Task: estimate the r²SCAN+rVV10 on rescaled rev-vdW-DF2 geometries result for Cl* on Ir(111) (most favorable site, 1.7 Cl atoms nm⁻²) (remark: the same calculation in rev-vdW-DF2 missed its lab check on pure metals).
Answer: adsorption energy (Cl taken from gaseous HCl minus ½ H2, negative if exothermic) -0.99 eV

Task: estimate the r²SCAN ΔSCF on r²SCAN+rVV10 geometries result for α-quartz SiO2(10-10) with 7.6 vicinal silanols per nm² (remark: its lab check passed, but had no case like this).
Answer: core-level Si 2p3/2 binding energy (interior line, about 5 Å deep, from the vacuum level, calibrated to one measured line) 108.79 eV and core-level O 1s binding energy (interior line, about 5 Å deep, from the vacuum level, calibrated to one measured line) 538.12 eV

Task: estimate the HSE06 ΔSCF on r²SCAN geometries result for a Ga atom (neighbours O at 1.81, 1.82, 1.86 and 2.00 Å; nearest metal Ga at 3.14 Å; 2.42 Å from the defect) at interstitial H (charge +1; as a hydroxyl; nearest metals Ga at 2.4 Å, Zn at 2.8 Å, In at 2.8 Å, In at 3.4 Å and In at 3.5 Å) in amorphous 2:3:1 indium-gallium-zinc oxide (remark: not checked against measurements; a learned potential made the glass; without the cell's charged background, about 0.2 eV higher per unit of positive charge).
Answer: core-level Ga 2p binding-energy shift (relative to its element's mean in the defect-free film) 0.52 eV

Q: What does scalar-relativistic r²SCAN give for a free pair of neutral gallium and tantalum atoms (lowest electronic state found, interaction energy divided by the bare nuclear Coulomb repulsion) (remark: not checked against measurements; lacks spin-orbit coupling, which matters here)?
A: The screening function (1 Å apart) is 0.00513, the screening function (1.1 Å apart) is 0.00356, the screening function (1.2 Å apart) is 0.00247, the screening function (1.3 Å apart) is 0.00172, the screening function (1.4 Å apart) is 0.00118 and the screening function (1.5 Å apart) is 0.000804.

Q: What does r²SCAN on HSE06 geometries give for Fe at an interstitial site in monoclinic HfO2 (charge +3, spin 3/2, about Ci symmetry, nucleus: Fe with 4 O at 1.81 to 1.85 Å and 2 Hf at 2.58 to 2.59 Å, part of the defect and with the most spin) (remark: transition-metal guests' couplings missed their lab check; the orbital term is left out, and may be large)?
A: The isotropic ⁵⁷Fe hyperfine coupling a is 3.67 MHz and the axial ⁵⁷Fe hyperfine coupling b (A∥ = a + 2b) is -4.60 MHz.

Q: What does r²SCAN+rVV10 give for an unsupported (210) nanosheet of 9 cation layers taken from cubic rock-salt MgO (Fm-3m) (zero adsorbate coverage) (remark: not checked against measurements)?
A: The effective coordination number in cation layer 1 (counted from the surface, mean of both faces) is 3.9, the effective coordination number in cation layer 2 (counted from the surface, mean of both faces) is 4.9, the effective coordination number in cation layer 3 (counted from the surface, mean of both faces) is 5.8, the effective coordination number in cation layer 4 (counted from the surface, mean of both faces) is 5.9 and the effective coordination number in cation layer 5 (counted from the surface, mean of both faces) is 5.9.

Task: estimate the ωB97X-D3(BJ) result for the NbI4 + HI abstraction channel of the gas-phase H + NbI5 reaction.
Answer: reaction entropy at 298 K and 1 bar 52.1 J/(mol K) and zero-point contribution to the reaction enthalpy 12.5 kJ/mol

Task: estimate the HSE06 on r²SCAN geometries result for an O atom (bonded to 1 Ga and 2 Zn; to 2 Ga and 2 Zn without the defect; 2.67 Å from the defect) at an O vacancy holding two H (charge +2; as one H on metal and a hydroxyl; the missing O was bonded to 2 Ga and 2 Zn; nearest metals Ga at 1.8 Å, Zn at 2.2 Å, Ga at 2.3 Å, Zn at 2.5 Å and Ga at 3.2 Å) in non-crystalline Ga-Zn oxide of metal composition Ga:Zn = 5:1 (remark: such values missed their lab check; a learned potential made the glass).
Answer: quadrupole coupling C_Q of ¹⁷O -4.50 MHz

Q: What does transition-state theory on r²SCAN+rVV10 give for the reaction Mo(CO)6 → MoC6O6(NH2)* (in which the surface's Si-N bond parts, with what it took from the surface in brackets) at a full inhibitor layer of pivalic acid (bound by tBuCOOH + NH2* → C5H9O2* + NH3; 3.4 per nm²), less one molecule per cell, on amorphous Si3N4 with 4.3 NH2 and 4.3 NH per nm² (1.16 nm² cell, gas at 10 Pa) (remark: not checked against measurements; its edge-sharing tetrahedra may be unusually reactive; one patch of a glass that a learned potential made; the product can fall back, so it assumes a further step that takes 1 s; the slab has a lower form; with estimated vibrations)?
A: The log10 of the net rate per site in s⁻¹, ignoring competing reactions (150 °C) is -22.5, the log10 of the net rate per site in s⁻¹, ignoring competing reactions (250 °C) is -18.8 and the log10 of the net rate per site in s⁻¹, ignoring competing reactions (350 °C) is -17.8.

Task: estimate the ωB97M-V//PBE0-D3(BJ) result for the gas-phase reaction SiCl3(OiPr) → SiCl3(OH) + propene (remark: not checked against measurements).
Answer: reaction enthalpy at 298 K 69.2 kJ/mol, Gibbs energy of reaction at 298 K and 1 bar 14 kJ/mol, Gibbs energy of reaction at 500 K and 1 bar -26 kJ/mol and Gibbs energy of reaction at 700 K and 1 bar -66 kJ/mol

Task: estimate the r²SCAN+rVV10 result for Gd/Ta co-substituted Pca2₁ Hf0.5Zr0.5O2 (Gd on 3.12% of cation sites, Ta on 3.12% of cation sites) (zero stress, one Hf15Zr15GdTaO64 SQS supercell, best unconstrained minimum-energy path found for switching 32 f.u.) (remark: not checked against measurements).
Answer: switching barrier 51.1 meV per formula unit

Q: What does ωB97M-V/SMD//B3LYP-D4 give for the first intermediate in the aqueous cleavage of the Si-Ge bond of Si(GeH3)(OH)2-GeH3 (a cluster model of SiGe) by water (helped by ethylenediamine) (3 further explicit waters, etchant at 1 mol/L, associative path; at this point: adduct)?
A: The Si-Ge Wiberg bond order (bond to the leaving group) is 0.66, the intrinsic atomic orbital charge on the central Si is 1.31 e and the intrinsic atomic orbital charge on the leaving Ge is -0.07 e.

Q: What does r²SCAN with semicore states give for an O atom (bonded to 3 In and 1 Zn at 1.94 to 2.22 Å) in amorphous 10:1:1 indium-gallium-zinc oxide (no defects, quench #2) (remark: such values missed their lab check; a learned potential made the glass)?
A: The quadrupole coupling C_Q of ¹⁷O is -2.18 MHz.

Q: What does r2SCAN give for wz-GaN with a cation-site In concentration of 16.7% ((0001) layer biaxially strained by +2%, one Ga40In8N48 quasirandom cell, no configurational averaging) (remark: not checked against measurements)?
A: The static permittivity perpendicular to c (at fixed strain) is 10.89 and the static permittivity along c (at fixed strain) is 11.60.

Q: What does ωB97M(2)//PBE0-D3(BJ) give for the gas-phase reaction GaH2(NEt2) → GaH2(NHEt) + C2H4 (remark: not checked against measurements)?
A: The reaction enthalpy at 298 K is 75.7 kJ/mol.

Task: estimate the r²SCAN-D4//ωB97X-D3(BJ) result for the gas-phase dissociative ionization e⁻ + Ta(NtBu)Cl → TaCl + NtBu⁺ (rearranged) + 2 e⁻ (remark: not checked against measurements; includes a large, rough spin-orbit shift; a ground state's spin is unsure).
Answer: thermochemical threshold energy at 0 K 12.00 eV

Q: What does r²SCAN+rVV10 give for polar orthorhombic (Pca21) Hf0.5Zr0.5O2 with Al on 12.5% of the cation sites, Ce on 6.25% of the cation sites and compensating vacancies on 3.12% of the O sites (stress-free, one quasi-random Hf13Zr13Al4Ce2O62 cell, single domain, axis 1 the long one and 3 along the polarization as counted from fluorite) (remark: not checked against measurements)?
A: The piezoelectric constant e33 is -2.12 C/m², the piezoelectric constant e31 is -1.42 C/m², the piezoelectric constant e32 is -2.30 C/m², the piezoelectric constant e15 is -0.06 C/m² and the piezoelectric constant e24 is 0.72 C/m².

Q: What does RPBE give for a Si dangling bond (backed by three Si, a centre of the Pb family) near the interface of Si4O5N2 on Si(001) (0.9 Å into the Si from interface 1, total charge 0, reaction: Si• + HF → Si-F + H) (remark: one path at one site in one model; a route with other bond changes is lower; the released atom ends up bonded, not free; not checked against measurements)?
A: The forward barrier is 0.49 eV and the reverse barrier is 1.15 eV.

Q: What does r²SCAN+rVV10 give for the etch step *CuF + *F → CuF2(g) (the Cu is an adatom, and takes F from the terrace) on Cu(111) with a terrace F coverage of 1.1 nm⁻² (A = 0.88 nm² per surface cell)?
A: The Bader charge of the reacting F atom at the transition state is -0.73 e.

Q: What does LAK on r²SCAN geometries give for an O atom (bonded to 1 Ga and 3 Zn; 2.87 Å from the defect) at an O vacancy (charge 0; the missing O was bonded to 3 In and 1 Ga; nearest metals Ga at 1.4 Å, In at 1.9 Å, In at 2.2 Å, In at 2.6 Å and Ga at 3.4 Å) in amorphous InGaZnO4 (remark: such values missed their lab check; a learned potential made the glass)?
A: The quadrupole coupling C_Q of ¹⁷O is -3.23 MHz.

Q: What does harmonic transition-state theory on rev-vdW-DF2 give for the surface reaction CH2NC(CH3)NC_ads → CHNC(CH3)NC_ads + H_ads on single-crystal Ni(111) (remark: this method missed its lab check on barriers)?
A: The log10 of the forward rate constant in s⁻¹ (200 °C) is 9.0, the log10 of the forward rate constant in s⁻¹ (300 °C) is 9.7, the log10 of the forward rate constant in s⁻¹ (400 °C) is 10.2 and the log10 of the backward rate constant in s⁻¹ (300 °C, per site at unit coverages) is 7.4.

Task: estimate the rev-vdW-DF2 result for CH3CH2CH3 adsorbed on the N/Ti termination of TiN(100).
Answer: C-C bond length within the adsorbate 1.52 Å

Q: What does r²SCAN with HSE06 band edges give for interstitial Cr in B-Ta2O5 (C2/c) (remark: a lower state may be missing; less sure for a partly filled d or f shell; a charge may not be stable; the host's gap is unsure)?
A: The transition level above valence band (+3/+2) is 3.99 eV, the transition level below conduction band (+3/+2) is 0.75 eV, the transition level above valence band (+2/+1) is 4.08 eV, the transition level below conduction band (+2/+1) is 0.66 eV, the transition level above valence band (+1/0) is 4.25 eV and the transition level below conduction band (+1/0) is 0.49 eV.

Q: What does PBEsol on HSE06 geometries give for a vacancy of Ti in rutile TiO2 (P42/mnm) (charge -3, spin 1/2, about C1 symmetry) (remark: this charge is never the stable one)?
A: The net spin on all the O atoms is 1.09 electrons and the net spin on all the Ti atoms is -0.09 electrons.

Q: What does ωB97M-V//ωB97X-D3(BJ) give for the gas-phase reaction HF + SiH3OSiOSiH3 → SiHF(OSiH3)2 (second reactant: a molecular model of a twofold Si, which is a silylene; surface modeled: silica) (remark: not checked against measurements)?
A: The activation enthalpy at 298 K (from separated reactants, singlet path) is 63.4 kJ/mol.

Q: What does B2GP-PLYP-D3(BJ)//ωB97X-D3(BJ) give for gaseous OsH4 (name: osmium tetrahydride) (remark: not checked against measurements)?
A: The vertical ionization energy is 9.19 eV, the adiabatic ionization energy is 8.43 eV, the vertical electron affinity is 0.57 eV, the adiabatic electron affinity is 1.09 eV and the anion vertical detachment energy is 1.60 eV.

Q: What does HSE06 + Boltzmann transport with a constant mean free path give for CaCoSi (P4/nmm) (r2SCAN structure) (remark: the same calculation in r2SCAN missed its lab check; without dispersion, so weakly bound layers or chains may lie too far apart)?
A: The apparent carrier density from the size of the mean Hall coefficient at 295 K is 1.84 ×10²² cm⁻³ and the Hall mobility at 295 K per nm of mean free path is 2.03 cm²/(V s).

Q: What does r²SCAN+rVV10 give for the reaction H(g) + SiH2Cl* → SiH2* + HCl(g) (abstraction by a radical) at a surface C atom on otherwise hydrogen-terminated 4H-SiC(000-1) surface (H adsorbed on a neighboring C atom, simulation cell of 0.98 nm²) (remark: its k-points omit Γ, so the gap may be too wide)?
A: The lowest unoccupied level of the slab (after the step, with any gaseous product gone, relative to vacuum) is -2.54 eV.

Task: estimate the harmonic transition-state theory on RPBE//rev-vdW-DF2 result for the surface reaction cyclo[CCCHCHCHCH](ads) → cyclo[CCCCHCHCH](ads) + H(ads) on Mo(321).
Answer: log10 of the forward rate constant in s⁻¹ (200 °C) 4.2, log10 of the forward rate constant in s⁻¹ (300 °C) 5.7, log10 of the forward rate constant in s⁻¹ (400 °C) 6.8 and log10 of the backward rate constant in s⁻¹ (300 °C, per site at unit coverages) 4.4

Q: What does PBEsol on rescaled r²SCAN geometries give for O trapped at a vacancy of Al in ScAl (Pm-3m) (remark: not checked against measurements)?
A: The log10 of the vacancies per host atom needed to trap half of the O (100 °C) is -8.3, the log10 of the vacancies per host atom needed to trap half of the O (400 °C) is -4.8 and the log10 of the vacancies per host atom needed to trap half of the O (800 °C) is -3.2.

Q: What does HSE06 give for Si on Ga's site next to a vacancy of Ga in wurtzite GaN (P63mc) (charge 0, spin 1, about C1 symmetry, nucleus: Ga with 4 N at 1.93 to 1.95 Å, 1.93 Å from the atom with the most spin) (remark: the ground state is unsure; the isotropic part lacks core polarization)?
A: The principal ⁶⁹Ga hyperfine value (smallest in size) is -44.8 MHz, the principal ⁶⁹Ga hyperfine value (middle in size) is -49.4 MHz and the principal ⁶⁹Ga hyperfine value (largest in size) is -50.9 MHz.

Task: estimate the harmonic transition-state theory on optB88-vdW//rev-vdW-DF2 result for the surface reaction CH2C(CH)OH_ads → CH2C(CH)O_ads + H_ads on single-crystal Ru(10-15) (remark: the same calculation in rev-vdW-DF2 missed its lab check on barriers).
Answer: log10 of the forward rate constant in s⁻¹ (200 °C) 10.2, log10 of the forward rate constant in s⁻¹ (300 °C) 10.7, log10 of the forward rate constant in s⁻¹ (400 °C) 11.1 and log10 of the backward rate constant in s⁻¹ (300 °C, per site at unit coverages) 2.8